Q: What does r²SCAN+rVV10 give for the (100) In2MgSiP4 surface (space group Pc, monoclinic) (remark: may be polar)?
A: The surface energy σ is 0.92 J m⁻².

Q: What does r2SCAN meta-GGA give for Co3B (space group Pnma, orthorhombic)?
A: The magnetic moment per atom is 1.06 μB/atom.
Measurements on it find a saturation moment per atom of 0.84 μB (Fe3C type, bulk magnetic measurements).